Relaxed structures from a DFT study of the reaction Si-N + CH3OH → Si-OCH3 + H-N of one molecule with one Si-N bond in amorphous Si2N2O

They can include metastable forms, forms that only their symmetry keeps from distorting, and reference structures, such as a clean host or a free molecule. Many lattices were held, and may come from another functional. Learned potentials proposed many of the starting structures, and made any amorphous part.

A cell of the film with the gas or its products, at a minimum along the reaction's path (1 C, 4 H, 44 N, 23 O and 44 Si atoms), relaxed in r2SCAN+rVV10:
116
Lattice="10.8818 0.0427 0.0285 0.0427 10.5321 -0.1121 0.0285 -0.1121 10.9284" pbc="T T T"
O 4.802 2.681 0.008
Si 2.852 0.114 0.073
Si 0.729 2.411 0.303
N 9.258 5.302 0.264
Si 8.893 3.576 0.566
Si 2.242 5.082 0.646
Si 7.263 0.065 0.663
Si 5.207 6.129 0.739
N 3.862 5.158 1.349
N 6.863 6.481 1.301
N 4.713 7.695 1.339
C 4.795 2.529 1.434
Si 8.567 6.312 1.528
N 9.38 7.911 1.494
O 6.796 9.416 1.482
N 3.47 10.481 1.536
O 7.477 1.356 1.574
H 5.144 1.525 1.621
N 1.873 7.964 1.591
H 3.773 2.644 1.801
Si 3.427 8.721 1.807
N 0.9 2.486 1.925
H 5.462 3.256 1.899
O 1.238 5.428 1.879
Si 6.28 7.965 1.958
N 8.996 3.119 2.298
Si 1.429 6.795 2.739
Si 7.832 2.013 3.008
Si 10.598 2.93 2.997
Si 10.038 8.443 3.048
O 0.075 9.735 2.96
Si 3.783 5.269 3.114
O 8.79 5.797 3.096
Si 3.374 0.232 3.376
N 3.681 9.103 3.491
N 6.588 7.99 3.618
N 5.354 5.406 3.736
N 2.821 6.581 3.687
N 0.045 7.089 3.696
N 2.942 3.994 3.827
O 1.942 0.711 3.911
N 7.262 0.499 3.969
O 10.32 1.647 4.077
N 6.768 2.881 4.072
N 10.903 4.288 4.087
Si 0.415 0.309 4.221
Si 9.979 5.735 4.242
O 8.951 8.862 4.168
N 4.376 1.34 4.294
Si 7.427 9.365 4.25
Si 3.416 7.874 4.601
Si 6.065 1.445 4.745
Si 6.039 6.726 4.68
Si 6.075 4.264 4.81
Si 3.555 2.791 4.872
Si 1.522 4.258 4.883
N 6.92 5.543 5.607
N 4.776 7.406 5.557
N 2.062 2.857 5.711
N 4.88 3.463 5.848
O 6.846 9.291 5.75
N 0.435 10.304 5.776
O 1.3 5.488 5.998
N 9.55 5.85 6.002
N 2.638 8.428 5.995
O 9.145 1.256 6.516
O 8.009 3.493 6.541
N 6.319 1.306 6.618
Si 8.144 5.126 6.721
Si 1.263 9.063 6.677
Si 0.092 6.158 6.908
Si 4.083 8.167 6.891
Si 6.362 10.086 7.044
Si 10.594 0.845 7.118
O 0.315 7.774 7.062
Si 7.92 2.045 7.203
Si 5.058 2.547 7.289
Si 2.088 2.698 7.367
N 4.726 9.708 7.376
N 3.544 1.752 7.592
O 0.638 2.027 7.689
O 6.551 7.158 7.885
O 2.23 4.145 8.106
N 1.938 9.885 8.088
O 3.954 7.248 8.247
N 7.586 9.645 8.164
Si 3.462 0.148 8.258
N 8.049 5.122 8.504
N 10.233 0.004 8.567
N 5.86 3.171 8.643
N 10.793 5.538 8.585
N 7.958 1.66 8.844
Si 7.408 8.148 8.92
Si 5.341 7.026 9.033
Si 8.646 0.125 9.126
Si 1.371 4.879 9.296
Si 6.718 4.491 9.441
Si 0.75 10.11 9.377
Si 9.3 5.798 9.512
N 8.793 7.466 9.675
O 3.876 0.414 9.799
Si 6.593 2.123 9.901
O 6.052 8.241 9.906
N 5.475 5.613 9.973
N 2.032 6.168 10.295
N 0.324 8.646 10.262
O 6.306 0.62 10.487
O 2.883 8.882 10.509
N 1.356 0.741 10.597
N 1.586 3.731 10.591
N 8.735 10.009 10.633
O 10.056 2.562 10.715
H 4.399 3.405 10.69
N 7.335 3.459 10.735
Si 1.695 7.776 10.813
Si 9.588 8.509 10.832

A cell of the film with the gas or its products, at a minimum along the reaction's path (1 C, 4 H, 44 N, 23 O and 44 Si atoms), relaxed in r2SCAN+rVV10:
116
Lattice="10.8818 0.0427 0.0285 0.0427 10.5321 -0.1121 0.0285 -0.1121 10.9284" pbc="T T T"
Si 2.79 0.088 0.108
Si 0.714 2.42 0.307
N 9.268 5.316 0.263
Si 7.255 0.073 0.644
Si 8.895 3.594 0.56
Si 2.271 5.066 0.642
Si 5.211 6.121 0.736
C 4.773 2.51 1.315
N 6.869 6.486 1.301
N 4.721 7.701 1.331
N 3.87 5.174 1.366
O 7.439 1.376 1.55
H 5.097 1.498 1.523
Si 8.571 6.32 1.527
N 9.379 7.923 1.496
O 6.797 9.427 1.472
N 3.454 10.465 1.545
H 3.741 2.657 1.645
N 1.887 7.967 1.582
H 5.429 3.227 1.803
Si 3.44 8.708 1.835
N 0.898 2.49 1.927
O 1.258 5.427 1.872
Si 6.287 7.971 1.951
N 8.996 3.117 2.29
Si 1.435 6.796 2.729
Si 7.818 2.023 2.985
Si 10.595 2.933 3
Si 10.039 8.452 3.049
O 0.081 9.741 2.962
Si 3.785 5.286 3.116
O 8.794 5.801 3.095
Si 3.375 0.234 3.384
N 3.693 9.108 3.507
N 6.59 8.004 3.614
N 5.354 5.428 3.741
N 2.82 6.596 3.695
N 0.05 7.095 3.686
N 2.944 4.007 3.822
O 1.946 0.717 3.915
N 7.267 0.513 3.954
N 6.757 2.896 4.049
O 10.326 1.654 4.082
N 10.904 4.294 4.087
Si 0.418 0.317 4.223
Si 9.983 5.744 4.241
O 8.953 8.874 4.171
Si 7.428 9.38 4.244
N 4.38 1.349 4.285
Si 3.42 7.88 4.618
Si 6.07 1.459 4.734
Si 6.043 6.743 4.684
Si 6.08 4.281 4.799
Si 3.56 2.803 4.86
Si 1.525 4.265 4.88
N 6.927 5.555 5.604
N 4.785 7.424 5.572
N 2.07 2.863 5.707
O 6.826 9.316 5.738
N 4.884 3.475 5.833
N 0.442 10.314 5.779
O 1.305 5.497 5.994
N 9.558 5.87 6
N 2.652 8.453 6.009
O 9.151 1.267 6.514
O 8.039 3.508 6.52
N 6.328 1.322 6.606
Si 8.153 5.14 6.718
Si 1.271 9.079 6.684
Si 0.101 6.169 6.908
Si 4.095 8.191 6.907
Si 6.37 10.109 7.044
Si 10.598 0.857 7.115
O 0.332 7.785 7.067
Si 7.93 2.068 7.2
Si 5.077 2.568 7.272
Si 2.094 2.714 7.364
N 4.735 9.735 7.418
N 3.56 1.777 7.606
O 0.648 2.034 7.691
O 6.552 7.179 7.881
O 2.231 4.16 8.1
N 7.602 9.657 8.148
N 1.944 9.91 8.097
Si 3.459 0.178 8.274
O 3.959 7.274 8.26
N 8.053 5.137 8.499
N 10.239 0.004 8.558
N 5.916 3.185 8.595
N 10.799 5.548 8.585
N 7.987 1.676 8.839
Si 7.417 8.165 8.912
Si 5.35 7.049 9.04
Si 8.655 0.135 9.12
Si 1.375 4.881 9.298
Si 6.711 4.511 9.434
Si 0.74 10.105 9.378
Si 9.303 5.81 9.507
N 8.795 7.478 9.673
O 3.809 0.517 9.848
Si 6.623 2.146 9.888
O 6.064 8.272 9.901
N 5.49 5.64 9.968
N 2.048 6.162 10.293
N 0.327 8.634 10.257
O 6.319 0.619 10.438
H 4.238 2.074 10.366
O 2.875 8.894 10.468
N 1.311 0.726 10.626
N 1.584 3.725 10.586
N 8.741 10.021 10.629
O 10.05 2.572 10.711
N 7.343 3.481 10.729
O 4.887 2.657 10.829
Si 1.706 7.768 10.804
Si 9.589 8.516 10.833

A cell of the film after the reaction (1 C, 4 H, 44 N, 23 O and 44 Si atoms), relaxed in r2SCAN+rVV10:
116
Lattice="10.8818 0.0427 0.0285 0.0427 10.5321 -0.1121 0.0285 -0.1121 10.9284" pbc="T T T"
Si 2.835 0.095 0.076
Si 0.744 2.4 0.292
N 9.269 5.299 0.269
Si 8.992 3.577 0.581
Si 2.259 5.058 0.633
Si 7.23 0.049 0.67
H 6.711 3.833 0.666
Si 5.175 6.133 0.727
C 4.732 2.468 1.195
N 6.85 6.459 1.3
N 4.708 7.701 1.333
H 5.021 1.45 1.433
H 3.67 2.603 1.433
N 3.857 5.169 1.357
Si 8.558 6.314 1.532
N 9.37 7.905 1.498
O 6.811 9.398 1.514
N 3.433 10.453 1.541
O 7.391 1.379 1.555
N 1.861 7.95 1.585
Si 3.41 8.706 1.82
N 0.864 2.475 1.916
H 5.294 3.143 1.863
O 1.243 5.408 1.866
Si 6.27 7.948 1.968
N 8.981 3.096 2.285
Si 1.417 6.776 2.727
Si 7.796 1.995 2.997
Si 10.584 2.917 3.009
O 0.06 9.731 2.974
Si 3.768 5.266 3.109
O 8.775 5.781 3.094
Si 10.026 8.438 3.053
Si 3.354 0.222 3.375
N 3.666 9.092 3.499
N 6.572 7.977 3.629
N 5.337 5.409 3.74
N 2.8 6.574 3.692
N 10.914 7.119 3.714
N 2.919 3.988 3.807
O 1.923 0.699 3.924
N 7.249 0.495 3.965
O 10.299 1.644 4.09
N 6.752 2.88 4.059
N 10.885 4.282 4.085
Si 0.394 0.305 4.24
Si 9.966 5.731 4.242
O 8.934 8.85 4.171
N 4.362 1.334 4.275
Si 7.41 9.359 4.253
Si 3.39 7.867 4.609
Si 6.048 1.445 4.742
Si 6.014 6.722 4.693
Si 3.533 2.783 4.845
Si 6.058 4.261 4.801
Si 1.509 4.258 4.875
N 6.898 5.536 5.614
N 4.751 7.403 5.568
N 2.046 2.855 5.7
N 4.855 3.456 5.817
O 6.823 9.294 5.752
N 0.391 10.311 5.796
O 1.283 5.491 5.988
N 9.536 5.853 5.999
N 2.615 8.439 6
O 8.017 3.492 6.533
N 6.289 1.309 6.615
O 9.085 1.262 6.584
Si 8.136 5.119 6.712
Si 1.238 9.072 6.684
Si 0.08 6.16 6.906
Si 4.062 8.181 6.895
Si 6.348 10.095 7.048
Si 10.549 0.855 7.141
O 0.297 7.776 7.065
Si 7.86 2.077 7.266
Si 5.028 2.553 7.26
Si 2.067 2.701 7.358
N 4.709 9.718 7.384
N 3.522 1.757 7.588
O 0.613 2.038 7.683
O 6.553 7.173 7.885
O 2.207 4.151 8.088
N 1.912 9.895 8.093
N 7.584 9.667 8.163
Si 3.44 0.159 8.264
O 3.947 7.264 8.253
N 5.896 3.201 8.546
N 8.043 5.11 8.508
N 10.2 0.035 8.604
N 10.78 5.539 8.584
N 7.873 1.698 8.92
Si 7.407 8.17 8.919
Si 5.339 7.054 9.031
Si 8.606 0.166 9.165
Si 1.363 4.873 9.293
Si 6.654 4.514 9.356
Si 0.725 10.109 9.385
Si 9.292 5.806 9.508
N 8.778 7.466 9.683
O 3.848 0.429 9.806
O 6.051 8.26 9.907
Si 6.374 2.1 9.952
N 5.478 5.637 9.961
N 2.031 6.157 10.288
N 0.311 8.636 10.262
O 6.281 0.526 10.464
O 2.869 8.872 10.491
N 1.342 0.726 10.608
N 1.567 3.724 10.582
O 10.066 2.549 10.675
N 8.723 10.013 10.66
O 4.984 2.657 10.767
N 7.32 3.477 10.778
Si 1.688 7.763 10.805
Si 9.576 8.513 10.839

A cell of the film with the gas or its products, at a minimum along the reaction's path (1 C, 4 H, 44 N, 23 O and 44 Si atoms), relaxed in r2SCAN+rVV10:
116
Lattice="10.8818 0.0427 0.0285 0.0427 10.5321 -0.1121 0.0285 -0.1121 10.9284" pbc="T T T"
Si 2.843 0.151 0.088
Si 0.7 2.435 0.315
H 4.798 2.893 0.35
N 9.27 5.334 0.269
Si 7.353 0.059 0.605
Si 8.911 3.622 0.581
Si 2.273 5.077 0.672
Si 5.194 6.141 0.737
H 5.106 1.412 1.299
N 6.862 6.48 1.291
N 4.712 7.717 1.323
C 4.919 2.472 1.351
N 3.895 5.15 1.399
O 6.804 9.418 1.391
O 7.791 1.251 1.536
Si 8.575 6.344 1.53
N 9.396 7.938 1.464
N 3.482 10.524 1.543
N 1.899 8.002 1.591
Si 3.447 8.764 1.819
N 0.797 2.534 1.936
H 4.016 2.672 1.931
O 1.279 5.46 1.907
Si 6.287 7.983 1.917
O 6.063 3.049 2.007
N 8.887 3.249 2.311
H 5.877 3.93 2.404
Si 1.445 6.844 2.748
Si 7.567 2.186 2.86
O 0.118 9.768 2.926
Si 10.492 2.961 3.019
Si 10.039 8.506 3.016
O 8.776 5.89 3.121
Si 3.778 5.303 3.156
Si 3.396 0.294 3.386
N 3.717 9.163 3.498
N 6.586 8.004 3.58
N 2.849 6.642 3.693
N 0.046 7.149 3.691
N 7.057 0.538 3.828
N 5.377 5.375 3.766
O 1.955 0.781 3.87
N 2.925 4.039 3.869
O 10.324 1.674 4.092
N 10.857 4.327 4.103
O 8.914 9.001 4.065
Si 0.436 0.354 4.182
Si 7.366 9.443 4.161
N 4.361 1.42 4.333
N 6.861 2.918 4.323
Si 9.974 5.801 4.256
Si 3.459 7.927 4.602
Si 6.075 6.745 4.672
Si 6.049 1.481 4.786
Si 3.536 2.846 4.927
Si 1.479 4.27 4.895
Si 6.069 4.286 4.938
N 4.819 7.442 5.551
N 2.029 2.875 5.731
N 6.932 5.583 5.656
O 6.855 9.355 5.693
N 0.506 10.318 5.737
N 4.838 3.527 5.947
O 1.298 5.512 6.002
N 9.558 5.929 6.024
N 2.684 8.458 6
O 9.179 1.195 6.414
N 6.34 1.331 6.64
O 8.145 3.532 6.585
Si 8.176 5.168 6.748
Si 1.311 9.093 6.676
Si 0.111 6.197 6.926
Si 4.119 8.189 6.897
Si 6.383 10.1 7.018
Si 10.631 0.838 7.06
Si 8.001 2.041 7.094
O 0.371 7.804 7.079
Si 5.057 2.551 7.337
Si 2.076 2.708 7.385
N 4.761 9.729 7.409
N 3.541 1.763 7.603
O 0.624 2.03 7.693
O 6.553 7.171 7.88
O 2.225 4.15 8.126
N 7.607 9.637 8.119
N 1.993 9.905 8.098
O 3.966 7.268 8.248
Si 3.499 0.176 8.297
N 10.341 10.474 8.373
N 8.032 5.141 8.524
N 10.806 5.557 8.599
N 8.145 1.648 8.732
N 5.879 3.116 8.714
Si 7.424 8.154 8.907
Si 8.724 0.07 9.034
Si 5.352 7.042 9.035
Si 1.384 4.893 9.321
Si 0.785 10.109 9.361
Si 6.695 4.499 9.459
Si 9.303 5.802 9.512
N 8.813 7.468 9.646
O 3.891 0.522 9.849
Si 6.88 2.115 9.755
O 6.072 8.261 9.897
N 5.467 5.628 9.973
N 0.365 8.636 10.236
N 2.076 6.174 10.317
O 6.409 0.722 10.452
O 2.908 8.926 10.502
N 8.781 9.98 10.535
N 1.337 0.755 10.606
N 1.583 3.745 10.616
O 10.042 2.592 10.707
N 7.383 3.453 10.685
Si 1.739 7.791 10.813
Si 9.629 8.497 10.792

A cell of the film with the gas or its products, at a minimum along the reaction's path (1 C, 4 H, 44 N, 23 O and 44 Si atoms), relaxed in r2SCAN+rVV10:
116
Lattice="10.8818 0.0427 0.0285 0.0427 10.5321 -0.1121 0.0285 -0.1121 10.9284" pbc="T T T"
Si 1.701 7.95 -0.052
Si 9.602 8.658 -0.066
H 3.151 2.983 0.032
Si 3.026 0.489 0.147
Si 0.725 2.454 0.328
N 9.266 5.327 0.304
O 3.702 2.219 0.358
Si 8.913 3.613 0.623
Si 7.274 0.112 0.658
Si 2.255 5.161 0.692
Si 5.207 6.162 0.769
H 5.334 3.26 1.1
N 6.878 6.512 1.319
N 4.723 7.723 1.347
C 4.63 2.504 1.424
N 3.864 5.193 1.39
N 9.409 7.942 1.52
O 6.796 9.457 1.462
O 7.457 1.391 1.593
H 5.148 1.579 1.621
Si 8.578 6.351 1.563
N 3.495 0.029 1.706
N 1.859 7.969 1.652
Si 3.406 8.805 1.681
N 0.892 2.497 1.945
O 1.236 5.441 1.922
Si 6.28 8.005 1.959
H 4.065 2.82 2.293
N 9.006 3.128 2.343
Si 1.446 6.804 2.792
Si 7.822 2.032 3.028
Si 10.615 2.938 3.043
O 0.127 9.753 2.983
O 8.812 5.817 3.125
Si 10.085 8.466 3.071
Si 3.798 5.279 3.153
Si 3.422 0.224 3.424
N 3.687 9.09 3.455
N 6.63 8.015 3.616
N 2.824 6.562 3.745
N 0.061 7.104 3.744
N 5.379 5.413 3.756
O 1.991 0.746 3.937
N 2.979 3.987 3.877
N 7.287 0.519 3.988
O 10.371 1.655 4.117
N 6.753 2.893 4.088
N 0.044 4.258 4.101
Si 0.474 0.321 4.246
O 8.995 8.9 4.18
Si 9.998 5.752 4.277
Si 7.47 9.381 4.256
N 4.401 1.318 4.395
Si 3.448 7.89 4.587
Si 6.08 6.74 4.675
Si 6.087 1.449 4.779
Si 6.082 4.279 4.843
Si 3.583 2.784 4.936
Si 1.551 4.266 4.926
N 4.819 7.422 5.543
N 6.946 5.553 5.626
N 2.09 2.867 5.765
O 6.928 9.292 5.766
N 0.51 10.3 5.798
N 4.91 3.473 5.912
O 1.323 5.486 6.048
N 9.57 5.869 6.04
N 2.679 8.424 6.002
O 9.226 1.23 6.479
N 6.385 1.317 6.649
O 8.064 3.505 6.551
Si 1.316 9.051 6.706
Si 8.164 5.144 6.751
Si 0.115 6.166 6.944
Si 4.131 8.167 6.878
Si 6.418 10.085 7.047
Si 10.666 0.836 7.128
Si 8.015 2.034 7.145
O 0.356 7.776 7.101
Si 5.096 2.538 7.341
N 4.784 9.71 7.329
Si 2.126 2.702 7.419
N 3.579 1.748 7.651
O 0.672 2.032 7.725
O 6.595 7.183 7.911
N 2.011 9.854 8.122
O 2.264 4.151 8.161
N 7.636 9.67 8.184
Si 3.528 0.108 8.262
O 3.999 7.279 8.257
N 8.052 5.126 8.542
N 10.325 -0.015 8.578
N 10.809 5.541 8.622
N 5.886 3.134 8.732
N 8.147 1.682 8.792
Si 7.453 8.171 8.945
Si 8.744 0.11 9.119
Si 5.377 7.065 9.059
Si 1.404 4.919 9.33
Si 0.853 10.144 9.415
Si 6.702 4.514 9.489
Si 9.313 5.811 9.544
N 8.839 7.493 9.701
O 4.016 0.245 9.773
Si 6.852 2.134 9.795
O 6.097 8.28 9.923
N 5.489 5.648 9.998
N 2.041 6.219 10.326
N 0.371 8.715 10.315
O 6.361 0.744 10.466
N 1.45 0.856 10.552
N 1.632 3.774 10.641
N 8.762 10.048 10.644
O 10.063 2.61 10.739
O 2.955 8.936 10.738
N 7.353 3.461 10.761

A cell of the film with the gas or its products, at a minimum along the reaction's path (1 C, 4 H, 44 N, 23 O and 44 Si atoms), relaxed in r2SCAN+rVV10:
116
Lattice="10.8818 0.0427 0.0285 0.0427 10.5321 -0.1121 0.0285 -0.1121 10.9284" pbc="T T T"
Si 2.834 0.156 0.08
Si 0.709 2.442 0.289
N 9.275 5.347 0.256
Si 7.529 10.493 0.497
H 4.985 2.875 0.557
Si 8.923 3.645 0.559
Si 2.261 5.074 0.657
Si 5.171 6.129 0.744
N 6.84 6.5 1.279
N 4.676 7.711 1.328
H 4.935 1.305 1.381
N 3.868 5.15 1.397
N 9.372 7.948 1.422
O 6.72 9.449 1.383
C 5.156 2.353 1.507
Si 8.548 6.351 1.505
N 3.429 10.522 1.547
O 8.447 0.723 1.637
N 1.869 7.999 1.568
Si 3.41 8.763 1.821
N 0.845 2.535 1.91
O 6.494 2.539 1.896
O 1.253 5.458 1.883
Si 6.252 7.994 1.9
H 4.478 2.803 2.233
N 8.926 3.146 2.264
Si 7.802 1.842 2.612
Si 1.406 6.842 2.725
O 0.156 9.745 2.921
Si 10.529 2.94 2.985
Si 10.028 8.52 2.971
O 8.747 5.853 3.081
Si 3.749 5.329 3.151
H 6.494 3.353 3.334
Si 3.366 0.305 3.387
N 3.672 9.171 3.498
N 6.58 8.062 3.557
N 2.791 6.657 3.692
N 10.876 7.185 3.681
N 7.124 0.653 3.816
N 5.293 5.502 3.834
O 1.938 0.805 3.885
N 2.912 4.056 3.879
O 10.308 1.652 4.049
O 8.912 9.063 4.014
N 10.839 4.318 4.071
Si 7.37 9.504 4.105
Si 0.427 0.342 4.174
Si 9.942 5.785 4.221
N 6.629 3.128 4.333
N 4.336 1.423 4.357
Si 3.407 7.941 4.607
Si 6.025 1.574 4.728
Si 6.042 6.846 4.68
Si 3.493 2.856 4.944
Si 1.453 4.279 4.88
Si 5.881 4.451 5.067
N 4.79 7.534 5.556
O 6.779 9.464 5.599
N 1.97 2.871 5.717
N 6.862 5.689 5.71
N 0.473 10.334 5.732
N 4.699 3.623 6.048
O 1.264 5.523 5.977
N 9.525 5.92 5.989
N 2.632 8.463 6.008
O 9.163 1.256 6.405
O 8.057 3.559 6.524
N 6.308 1.405 6.583
Si 8.132 5.195 6.725
Si 1.263 9.103 6.679
Si 0.074 6.199 6.901
Si 4.076 8.238 6.905
Si 10.616 0.878 7.043
Si 6.33 10.157 6.956
Si 7.961 2.08 7.078
O 0.316 7.811 7.064
Si 5.002 2.592 7.371
Si 2.045 2.735 7.375
N 4.725 9.782 7.387
N 3.497 1.785 7.62
O 0.595 2.061 7.702
O 6.543 7.195 7.894
N 7.566 9.649 8.014
O 2.217 4.182 8.096
N 1.971 9.917 8.091
Si 3.469 0.201 8.302
O 3.959 7.323 8.263
N 10.282 -0.039 8.451
N 8.009 5.116 8.495
N 10.788 5.542 8.569
N 8.094 1.644 8.71
N 5.845 3.108 8.754
Si 8.687 0.055 8.935
Si 7.426 8.195 8.897
Si 5.35 7.083 9.044
Si 1.373 4.904 9.299
Si 0.762 10.122 9.343
Si 6.67 4.516 9.452
Si 9.286 5.767 9.475
N 8.809 7.419 9.583
Si 6.889 2.139 9.791
O 3.908 0.521 9.853
O 6.08 8.306 9.898
N 5.454 5.656 9.969
N 0.366 8.63 10.195
N 2.064 6.176 10.298
N 8.71 9.826 10.352
O 2.902 8.933 10.491
N 1.33 0.759 10.58
N 1.577 3.751 10.585
O 6.539 0.809 10.651
O 10.047 2.607 10.681
N 7.401 3.498 10.668
Si 9.637 8.431 10.716
Si 1.739 7.792 10.789

A cell of the film after the reaction (1 C, 4 H, 44 N, 23 O and 44 Si atoms), relaxed in r2SCAN+rVV10:
116
Lattice="10.8818 0.0427 0.0285 0.0427 10.5321 -0.1121 0.0285 -0.1121 10.9284" pbc="T T T"
Si 2.867 0.187 0.025
Si 0.68 2.442 0.241
N 9.251 5.318 0.214
Si 8.891 3.614 0.529
Si 7.5 10.545 0.517
H 4.939 2.822 0.56
Si 2.23 5.092 0.601
Si 5.16 6.138 0.685
N 6.835 6.479 1.232
N 3.825 5.184 1.326
N 4.688 7.715 1.274
N 9.385 7.925 1.397
O 6.748 9.417 1.352
Si 8.546 6.336 1.466
N 1.887 8.018 1.525
N 3.465 0.035 1.587
C 5.267 2.89 1.605
O 8.387 0.793 1.665
Si 3.438 8.79 1.742
H 5.736 3.858 1.77
O 1.229 5.475 1.833
O 6.169 1.877 1.913
N 0.768 2.542 1.863
Si 6.263 7.98 1.864
H 4.363 2.802 2.215
N 8.818 3.166 2.231
Si 7.637 1.873 2.664
Si 1.421 6.854 2.676
Si 10.45 2.936 2.938
Si 10.034 8.499 2.95
O 0.128 9.752 2.888
Si 3.731 5.312 3.079
O 8.749 5.864 3.05
Si 3.402 0.315 3.305
N 3.697 9.179 3.43
N 6.58 8.003 3.527
N 2.811 6.653 3.634
N 5.305 5.429 3.725
N 10.905 7.178 3.653
O 1.96 0.799 3.809
N 2.888 4.044 3.812
N 7.173 0.533 3.891
O 10.307 1.661 4.03
N 10.803 4.304 4.035
O 8.929 8.948 4.039
Si 0.44 0.355 4.124
Si 7.393 9.406 4.137
N 6.851 2.958 4.231
Si 9.946 5.795 4.184
N 4.373 1.436 4.275
Si 3.427 7.941 4.535
Si 6.036 6.77 4.619
Si 6.046 1.455 4.725
H 7.749 3.041 4.728
Si 1.433 4.258 4.823
Si 3.498 2.844 4.864
Si 5.958 4.345 4.864
N 4.787 7.466 5.495
N 6.887 5.579 5.595
O 6.815 9.323 5.641
N 1.991 2.867 5.667
N 0.493 10.335 5.685
N 4.8 3.531 5.889
O 1.249 5.501 5.926
N 2.65 8.463 5.94
N 9.514 5.919 5.959
O 9.165 1.228 6.38
O 8.091 3.514 6.496
N 6.324 1.334 6.576
Si 1.28 9.095 6.622
Si 8.131 5.171 6.692
Si 4.083 8.197 6.84
Si 0.072 6.192 6.858
Si 10.623 0.856 7.01
O 0.337 7.801 7.012
Si 6.354 10.089 6.954
Si 7.974 2.035 7.087
Si 5.034 2.549 7.285
Si 2.058 2.721 7.324
N 4.733 9.737 7.34
N 3.516 1.768 7.534
O 0.607 2.048 7.65
O 6.564 7.161 7.833
N 7.583 9.633 8.035
N 1.978 9.904 8.043
O 2.224 4.166 8.055
Si 3.479 0.182 8.232
O 3.964 7.273 8.19
N 10.287 -0.046 8.427
N 8.007 5.089 8.464
N 10.78 5.534 8.522
N 8.114 1.633 8.707
N 5.857 3.085 8.679
Si 7.426 8.161 8.869
Si 8.701 0.044 8.959
Si 5.353 7.039 8.974
Si 1.367 4.901 9.247
Si 0.775 10.12 9.308
Si 6.663 4.481 9.419
Si 9.283 5.759 9.446
N 8.812 7.418 9.568
O 3.916 0.532 9.772
Si 6.862 2.099 9.752
O 6.063 8.259 9.84
N 5.447 5.623 9.916
N 2.048 6.187 10.24
N 0.365 8.638 10.165
N 8.73 9.864 10.393
N 1.348 0.772 10.535
N 1.547 3.759 10.543
O 2.915 8.949 10.46
O 6.497 0.753 10.556
O 10.017 2.59 10.634
N 7.355 3.45 10.66
Si 1.741 7.804 10.747
Si 9.634 8.448 10.707

A cell of the film with the gas or its products, at a minimum along the reaction's path (1 C, 4 H, 44 N, 23 O and 44 Si atoms), relaxed in r2SCAN+rVV10:
116
Lattice="10.8818 0.0427 0.0285 0.0427 10.5321 -0.1121 0.0285 -0.1121 10.9284" pbc="T T T"
Si 2.881 0.153 0.085
Si 0.744 2.442 0.295
N 9.31 5.362 0.253
H 4.75 2.647 0.491
Si 9.011 3.662 0.575
Si 7.452 0.074 0.663
Si 2.301 5.085 0.663
Si 5.217 6.139 0.756
H 6.666 3.396 0.959
N 6.891 6.495 1.281
N 4.733 7.719 1.333
N 3.914 5.144 1.385
O 6.826 9.424 1.38
C 5.006 2.375 1.52
Si 8.599 6.363 1.528
N 9.424 7.95 1.452
N 3.488 10.522 1.55
O 8.046 1.16 1.64
H 5.133 1.304 1.585
N 1.92 8.007 1.581
Si 3.465 8.764 1.83
N 0.806 2.552 1.915
O 6.242 3.02 1.88
O 1.293 5.469 1.889
Si 6.311 7.993 1.919
H 4.203 2.724 2.165
N 8.912 3.307 2.287
Si 1.466 6.847 2.738
Si 7.588 2.218 2.83
O 0.138 9.781 2.917
Si 10.512 2.984 3.006
Si 10.059 8.521 3.008
Si 3.813 5.298 3.144
O 8.802 5.915 3.116
Si 3.397 0.294 3.398
N 3.713 9.163 3.507
N 6.6 8.01 3.583
N 2.867 6.637 3.683
N 0.07 7.165 3.684
N 7.019 0.516 3.818
N 5.38 5.42 3.781
O 1.957 0.807 3.854
N 2.948 4.04 3.862
O 10.329 1.694 4.074
N 10.881 4.343 4.093
O 8.93 9.017 4.05
Si 0.442 0.372 4.17
Si 9.998 5.818 4.25
Si 7.376 9.444 4.164
N 6.859 2.909 4.292
N 4.355 1.407 4.366
Si 3.471 7.917 4.606
Si 6.085 6.756 4.678
Si 6.049 1.479 4.771
Si 3.552 2.852 4.93
Si 1.505 4.286 4.886
Si 6.085 4.298 4.885
N 6.951 5.581 5.645
N 4.837 7.461 5.561
N 2.044 2.891 5.73
O 6.907 9.342 5.712
N 0.527 10.336 5.728
N 4.867 3.534 5.933
O 1.319 5.53 5.992
N 9.578 5.937 6.018
N 2.693 8.454 6.002
O 9.202 1.199 6.411
N 6.363 1.337 6.638
O 8.166 3.532 6.572
Si 8.195 5.169 6.729
Si 1.326 9.106 6.667
Si 0.132 6.212 6.915
Si 4.13 8.202 6.899
Si 6.401 10.106 7.012
Si 10.659 0.853 7.056
Si 8.019 2.043 7.079
O 0.378 7.822 7.071
Si 5.082 2.563 7.325
Si 2.099 2.726 7.382
N 4.777 9.743 7.399
N 3.565 1.784 7.61
O 0.646 2.045 7.694
O 6.576 7.178 7.893
O 2.252 4.173 8.113
N 7.608 9.664 8.139
N 2.017 9.921 8.087
Si 3.524 0.191 8.293
O 3.984 7.283 8.253
N 10.324 -0.045 8.479
N 8.059 5.132 8.519
N 10.831 5.571 8.588
N 8.172 1.663 8.729
N 5.905 3.121 8.722
Si 7.437 8.173 8.918
Si 8.752 0.077 9.03
Si 5.368 7.058 9.042
Si 1.412 4.909 9.311
Si 6.704 4.528 9.434
Si 0.814 10.118 9.353
Si 9.331 5.821 9.494
N 8.834 7.479 9.633
Si 6.914 2.118 9.744
O 3.938 0.522 9.846
O 6.083 8.276 9.904
N 5.49 5.639 9.977
N 0.397 8.641 10.22
N 2.103 6.184 10.306
O 2.937 8.934 10.487
N 8.82 9.979 10.52
N 1.377 0.764 10.593
O 6.484 0.799 10.575
N 1.616 3.755 10.6
O 10.085 2.614 10.667
N 7.401 3.476 10.711
Si 1.771 7.799 10.804
Si 9.664 8.5 10.779
